Computed values

| compound | symmetry | case | method | remark | result |
|---|---|---|---|---|---|
| the gas-phase protolysis Pt(CH3)I(CO)2 + HI → PtI2(CO)2 + CH4 | - | - | transition-state theory with Eckart tunneling on PW6B95-D3(BJ)//ωB97X-D3(BJ) | the same calculation in ωB97M-V missed its lab check on rates | base-10 logarithm of the limiting high-pressure rate constant k∞ in cm³ molecule⁻¹ s⁻¹ at 100 °C -25.7; base-10 logarithm of the limiting high-pressure rate constant k∞ in cm³ molecule⁻¹ s⁻¹ at 200 °C -23.2; base-10 logarithm of the limiting high-pressure rate constant k∞ in cm³ molecule⁻¹ s⁻¹ at 300 °C -21.5; base-10 logarithm of the limiting high-pressure rate constant k∞ in cm³ molecule⁻¹ s⁻¹ at 400 °C -20.3 |
| fluorinated rutile SnO2(110), with 4.7 terminal F and 4.7 bridging F per nm² | - | etch step *SnF2 + HCl(g) → *SnF2-Cl + H (on 1 O) (HCl splitting its H-Cl bond), at a site with one Sn that starts bonded to O at 2.02, O at 2.02, O at 2.03, O at 2.03, F at 2.08 and F at 2.08 Å, 1.29 nm² cell | HSE06-D3(BJ)//r2SCAN+rVV10 | not checked against measurements; sensitive to the slab's thickness | transition-state energy minus the sum of the isolated reactant energies 1.06 eV; energy barrier for the reverse reaction 0.10 eV |
| Ni(111)/w-Al0.67Sc0.33N(0001)/Ni(111) capacitor in short circuit | - | 8 cation monolayers, ordered supercell with zigzag chains of the less abundant cation, fcc Ni strained to match the film in-plane, atomically abrupt single-domain model, interface at the tail of P | r2SCAN+rVV10 | not checked against measurements | area-normalised count of contacts from film scandium to electrode nickel 15.7 per nm²; d_min(Sc_film–Ni_electrode) 2.57 Å; mean contact distance d(Sc_film–Ni_electrode) 2.98 Å |
| N diffusion along the Σ7 (0001) twist grain boundary in hcp Ru | - | - | r2SCAN | this method missed its lab check | migration activation energy Em of the N interstitial along [3-1-20] 1.66 eV; migration activation energy Em of the N interstitial along [-15-40] 1.66 eV |
| gaseous GeF2(OH)2 | - | name: difluorodihydroxygermane | binary-encounter-Bethe (BEB) theory on G0W0 levels//ωB97X-D3(BJ) | this method missed its lab check | peak total electron-impact ionisation cross-section 8.60 Å² |
| Hf | P63/mmc | tungsten on a hafnium site at an I2-type (0001) stacking fault | r2SCAN | not checked against measurements; a lower structure may be missing | E_seg at the site nearest the fault plane, negative for binding -0.260 eV |
| CH3I* → CH3* + I* on the Mo/Si-terminated (110) surface of tetragonal MoSi2 | - | - | RPBE//rev-vdW-DF2 | not checked against measurements | ΔrE for separately adsorbed species -0.79 eV |
| a-Sc2O3 | - | one Ar atom, at one cell's bottleneck, in a ring of 4 Sc and 4 O atoms, centred 1.98 Å from the nearest atom of the undisturbed glass, closest contact Ar to O 2.38 Å, at the transition state | r2SCAN+rVV10 | a learned potential made the glass; bonds of the glass change; a lower path may be missing | maximum guest harmonic frequency in the frozen-host approximation 360 1/cm; 2nd highest harmonic frequency of the guest (host atoms fixed) 260 1/cm |
| In-Zn-O in the amorphous phase (In:Zn at. ratio 1:2) | - | O atom (bonded to 1 In and 3 Zn; 3.96 Å from the defect) at interstitial H (charge -1; as a hydroxyl; nearest metals Zn at 2.3 Å, Zn at 2.4 Å, In at 2.8 Å, Zn at 3.0 Å and In at 3.0 Å) | r2SCAN | not checked against measurements; a learned potential made the glass; it may ionize in a larger cell; metals trap two of the electrons, and in HSE06 such forms are almost never as stable as charge +1; without the cell's charged background, about 0.2 eV higher per unit of positive charge; with the core hole its sign may differ | initial-state chemical shift of the O 1s binding energy from its mean in the defect-free film 0.42 eV; initial-state O 1s core-level binding energy shift relative to the same atom in the defect-free structure 0.06 eV |
| ZB GaAs | - | tellurium–vacancy defect pair (Te_As–V_Ga), total spin moment of 2 μB in the 0 charge state and 1 μB in the -1 charge state | HISS | such barriers missed their lab check, and real ones can be far lower | Marcus barrier for electron capture in charge state 0 1.33 eV; Marcus-theory energy barrier to hole capture, initial charge -1 0.04 eV |
| gaseous Sn(NCO)4 | - | name: tetrakis(isocyanato)tin | binary-encounter-Bethe (BEB) theory on G0W0 levels//ωB97X-D3(BJ) | not checked against measurements | electron energy at which the ionization cross section peaks 91 eV |
| an extra Cl atom in amorphous Ir45Ta55 | - | in one cell, at the highest saddle of the easiest endless path, with nearby atoms Ta 2.33, Ta 2.36, Ta 2.38, Ta 2.46, Ir 2.51 Å away, without zero-point energy | PBEsol on rescaled r2SCAN geometries | not checked against measurements; the glass itself settled at a site, which makes this unsure; a most stable site has a host atom moved to another place, and a lower one may have been missed; an unconverged hop may be higher; for H in metallic glasses such barriers are mostly above the measured ones; a learned potential made the glass | diffusion activation energy 3.32 eV |
| NbB2 | P6/mmm | antimony hopping between interstitial positions | optB86b-vdW on r2SCAN geometries | not checked against measurements | in-plane migration barrier, (001) plane 1.91 eV; upper bound on the migration barrier for three-dimensional diffusion 4.20 eV; highest saddle-point energy along the Sb diffusion path relative to bulk Sb 15.41 eV; energy cost of the true interstitial over the most stable form, where it replaces a host atom on its site 0.37 eV; migration barrier for purely interstitial diffusion, without occupying a host lattice site 4.09 eV |
| monoclinic ZrO2 | P21/c | chlorine–tantalum defect pair (Cl_O–Ta_Zr), charge +1, spin 1/2, on the O site with 3 Zr at a mean 2.09 Å, about C1 symmetry, nucleus: Zr with 7 O at 2.04 to 2.25 Å, 3.34 Å from the atom with the most spin | PBEsol on HSE06 geometries | not checked against measurements | CQ(⁹¹Zr) -27.6 MHz |
| strontium-doped tetragonal ZrO2 (P42/nmc), 3.12% of cation sites, with O vacancies on 1.56% (compensating) plus 3.12% (uncompensated) of O sites | - | stress-free, Zr31SrO61 SQS supercell, one configuration | r2SCAN | not checked against measurements; the tetragonal cell is distorted, and is tetragonal only on average; the atoms moved further after the cell was relaxed, which leaves some stress | ⟨ε∞⟩ 5.40 |
| bare iridium (111) substrate | - | band of the antisymmetric deformation of CH3 bonded to N (mixed with the umbrella of CH3 bonded to N; the lower in wavenumber of 2 such; one mode per cell) at the reacting site after the step Ti(NMe2)4 → Ti(NMe2)3* + NMe2*, 1.0 nm² per periodic cell | rev-vdW-DF2 | such values missed their lab check in r2SCAN+rVV10; the product may have lower forms | harmonic vibrational wavenumber ν̃ 1347 1/cm |
| β-Si3N4 | P63/m | carbon–hafnium defect pair (C_Si–Hf_Si), charge -3, spin 1/2, about C1 symmetry, nucleus: Si with 4 N at 1.69 to 1.75 Å, 4.06 Å from the atom with the most spin | HSE06 | - | Voronoi spin population of the atom 0.007 electrons; s-orbital spin population in the atom's PAW sphere 0.002 electrons; p-orbital spin population in the atom's PAW sphere 0.003 electrons; Nd↑ − Nd↓ in the atom's PAW sphere 0.001 electrons |
| one Zr atom on a free-standing 1H-MoTe2 monolayer with a top-bottom Te vacancy pair at the closest possible separation | - | at the relaxed adatom position | r2SCAN+rVV10 | this method missed its lab check | atom–sheet distance, measured from the sheet's mid-plane 1.97 Å |
| sphalerite-type ZnO with Zr occupying 4.17% of the cation sublattice and compensating vacancies occupying 4.17% of it | - | stress-free, Zn44Zr2O48 SQS supercell, one configuration | HSE06 on r2SCAN+rVV10 geometries | this method missed its lab check | calculated electronic band gap (counting any defect levels) 2.2 eV |
| regular Si-O bond adjacent to the Si4O5N2/Si(001) interface | - | 1.4 Å into the amorphous Si4O5N2 from interface 1, total charge 0, reaction: among the atoms of Si-O + H2, a step that breaks H-H and forms Si-H and O-H | RPBE | one path at one site in one model; a more direct path may be much lower; not checked against measurements | ETS relative to neutral site + H2(g) 2.97 eV |
| product complex of the gas-phase ligand exchange Co(tmeda)Cl2 + Zn(C2H5)2 → Co(tmeda)(C2H5)Cl + Zn(C2H5)Cl | - | quartet; tmeda: tetramethylethylenediamine | r2SCAN-D4//ωB97X-D3(BJ) | not checked against measurements | relative enthalpy ΔH at 298 K (isolated reactants taken as zero) -52.0 kJ/mol |
| reaction SiH2Cl2* → SiH2Cl* + Cl* on Ni-terminated δ-Ni2Si(100) (b < a < c) with 22.9 Ni per nm² preadsorbed | - | slab cell with a surface area of 1.05 nm² | RPBE//rev-vdW-DF2 | the path may rise further; only an estimate, as no saddle converged; further bonds break past the saddle | reverse barrier height, Eb,rev, from products at infinite separation on the surface 2.17 eV; energy of the activated complex relative to the reactant in the gas phase 0.05 eV |
| InAlP2 | P-4m2 | Re on Al's site, with the pure elements as reservoirs | r2SCAN with HSE06 band edges | not checked against measurements | defect formation energy at mid-gap 3.18 eV; stable charge state q at midgap EF 0.00 e |
| amorphous Ga-Zn oxide (Ga:Zn = 1:1) | - | O atom (bonded to 1 Ga and 3 Zn; 2.84 Å from the defect) at an O vacancy (charge 0; the missing O was bonded to 1 Ga and 2 Zn; nearest metals Ga at 1.5 Å, Zn at 1.8 Å, Zn at 2.1 Å, Ga at 2.8 Å and Ga at 3.3 Å) | r2SCAN | not checked against measurements; a learned potential made the glass; with the core hole its sign may differ | initial-state chemical shift of the O 1s binding energy from its mean in the defect-free film 0.61 eV; initial-state O 1s core-level binding energy shift relative to the same atom in the defect-free structure 0.27 eV |